First-principles data

DFT (r2SCAN) gives Na2Li2B2O5 [Cmcm] a mean Bader charge (Na) of 0.88 e, a mean Bader charge (Li) of 0.89 e, a mean Bader charge (B) of 2.40 e and a mean Bader charge (O) of -1.67 e.
r2SCAN+rVV10 predicts that Bi₂ZnTiO₆ [Cm] has a mean Bader charge (Bi) of 1.92 e, a mean Bader charge (Zn) of 1.33 e, a mean Bader charge (Ti) of 2.27 e and a mean Bader charge (O) of -1.24 e.
DFT (r2SCAN) predicts that Nb₅Mo₄Pt [P4/mmm] has a mean Bader charge (Nb) of 0.74 e, a mean Bader charge (Mo) of -0.56 e and a mean Bader charge (Pt) of -1.46 e.
r2SCAN+rVV10 gives C16H17NO4SZn [P21] a mean Bader charge (N) of -1.31 e, a mean Bader charge (H) of 0.07 e, a mean Bader charge (Zn) of 1.38 e, a mean Bader charge (C) of 0.17 e, a mean Bader charge (O) of -1.28 e and a mean Bader charge (S) of 1.27 e.
DFT (r2SCAN) gives Lu(OH)₃ [R3̄] a mean Bader charge (Lu) of 2.28 e, a mean Bader charge (O) of -1.36 e and a mean Bader charge (H) of 0.60 e.
DFT (r2SCAN) gives Y₂HfAs₃ [I4/mmm] a mean Bader charge (Y) of 1.77 e, a mean Bader charge (Hf) of 1.82 e and a mean Bader charge (As) of -1.79 e.
DFT (r2SCAN) gives CaPd₂P [Cmcm] a mean Bader charge (Ca) of 1.40 e, a mean Bader charge (Pd) of -0.44 e and a mean Bader charge (P) of -0.52 e.
r2SCAN+rVV10 gives C₈H₅Cl₂NO [P2₁/c] a mean Bader charge (C) of 0.27 e, a mean Bader charge (H) of 0.17 e, a mean Bader charge (O) of -1.23 e, a mean Bader charge (N) of -1.35 e and a mean Bader charge (Cl) of -0.20 e.
r2SCAN+U+rVV10 predicts that MgNiCo₅O₁₂ [P1] has a mean Bader charge (Mg) of 1.77 e, a mean Bader charge (Ni) of 1.53 e, a mean Bader charge (Co) of 1.60 e and a mean Bader charge (O) of -0.94 e.
DFT (r2SCAN) gives Li₂HfPd₂ [I4/mmm] a mean Bader charge (Li) of 0.85 e, a mean Bader charge (Hf) of 1.68 e and a mean Bader charge (Pd) of -1.69 e.
DFT (r2SCAN) gives Y₆Ag₅ [Immm] a mean Bader charge (Y) of 1.51 e and a mean Bader charge (Ag) of -1.81 e.
DFT (r2SCAN) gives Mo₄Mn₂Zn₃C₃ [C2/c] a mean Bader charge (Mo) of 0.89 e, a mean Bader charge (Mn) of 0.76 e, a mean Bader charge (Zn) of -0.22 e and a mean Bader charge (C) of -1.47 e.
DFT (r2SCAN) gives Cu₂TiGa [Fm3̄m] a mean Bader charge (Cu) of -0.61 e, a mean Bader charge (Ti) of 1.35 e and a mean Bader charge (Ga) of -0.13 e.
r2SCAN+rVV10 gives Sr₂ZnBi₂ [Ibam] a mean Bader charge (Sr) of 1.40 e, a mean Bader charge (Zn) of 0.06 e and a mean Bader charge (Bi) of -1.43 e.
DFT (r2SCAN) predicts that Ba(SCN)₂ [C2/c] has a mean Bader charge (Ba) of 1.63 e, a mean Bader charge (C) of 0.54 e, a mean Bader charge (N) of -1.47 e and a mean Bader charge (S) of 0.11 e.
DFT (r2SCAN) predicts that Nb₄W₃Cr [P4/mmm] has a mean Bader charge (Nb) of 0.60 e, a mean Bader charge (W) of -0.72 e and a mean Bader charge (Cr) of -0.27 e.
DFT (r2SCAN) gives Fe₃Pd₆Cu₂ [C2/m] a mean Bader charge (Fe) of 0.65 e, a mean Bader charge (Pd) of -0.37 e and a mean Bader charge (Cu) of 0.12 e.
DFT (r2SCAN) predicts that BaNi₄P₂ [R3̄m] has a mean Bader charge (Ba) of 1.18 e, a mean Bader charge (Ni) of 0.06 e and a mean Bader charge (P) of -0.71 e.
r2SCAN+rVV10 gives C₈H₁₂Br₄ [P2₁/c] a mean Bader charge (C) of 0.00 e, a mean Bader charge (H) of 0.06 e and a mean Bader charge (Br) of -0.18 e.
DFT (r2SCAN) predicts that Mg₂PtGa [P6₃/mmc] has a mean Bader charge (Mg) of 1.54 e, a mean Bader charge (Pt) of -3.08 e and a mean Bader charge (Ga) of 0.00 e.
DFT (r2SCAN) gives HfCoPdGa [F4̄3m] a mean Bader charge (Hf) of 1.61 e, a mean Bader charge (Co) of -0.46 e, a mean Bader charge (Pd) of -1.18 e and a mean Bader charge (Ga) of 0.02 e.
r2SCAN+rVV10 gives NaCl-type TbSb a mean Bader charge (Tb) of 1.62 e and a mean Bader charge (Sb) of -1.62 e.
DFT (r2SCAN) predicts that MgMn2Pd3 [P2/m] has a mean Bader charge (Mg) of 1.58 e, a mean Bader charge (Mn) of 0.77 e and a mean Bader charge (Pd) of -1.04 e.
r2SCAN+rVV10 predicts that RbNa2CuS2 [I4/mmm] has a mean Bader charge (Rb) of 0.80 e, a mean Bader charge (Na) of 0.83 e, a mean Bader charge (Cu) of 0.21 e and a mean Bader charge (S) of -1.34 e.